delta-TaNi₃ | r²SCAN | occupation n_5d per Ta atom 4.1 | Ta 5d-band center vs. EF (occupied states) -3.33 eV | occupation n_3d per Ni atom 8.8 | Ni 3d-band center vs. EF (occupied states) -2.27 eV
monoclinic Ru₂Rh₅Pt₅ (space group C2/m) | r²SCAN | N(EF) 1.19 per eV per atom
rhombohedral AcAg(SeO₃)₂ (space group R-3) | r2SCAN + spin-orbit coupling | Eg (r2SCAN+SOC) 3.91 eV
triclinic Rb₂HgBe₂Br₆ (space group P-1) | HSE06 | calculated minimum direct band gap 5.13 eV | calculated band gap including spin-orbit coupling 4.85 eV | calculated spin-orbit-corrected direct band-gap energy 4.97 eV